Computed values

According to HSEsol, the (11-20) surface of ZnSiN2 (P3m1) (7.6 Å film) has a calculated band gap of 2.3 eV.